First-principles data

Compound; System; Theory; Remark; Result
fluorinated monoclinic HfO2(-111), with 18.3 F per nm²; one impact of a neutral 25 eV Br atom, incident along the normal, on a line that passes 1.14 Å from F 1.0 Å above the top and 1.30 Å from Hf 0.5 Å below the top, slab at 0 K; RPBE on r2SCAN geometries; "not checked against measurements; one trajectory, not a mean; too near zero to tell its sign"; reaction energy for initial slab + free projectile → relaxed slab + outgoing species at rest -0.18 eV
bare Si(111), with adatoms and rest atoms (2×2); one impact of a neutral 50 eV Ar atom, normal incidence aimed 1.28 Å from one Si and 1.35 Å from another, these lying 1.3 Å and 1.8 Å below the top respectively, slab at 0 K; RPBE on r2SCAN geometries; "not checked against measurements; not converged with the k-mesh; one trajectory, not a mean"; post-impact energy change, relaxed slab holding the Ar plus departed species at rest, referenced to the pristine slab plus free projectile 11.99 eV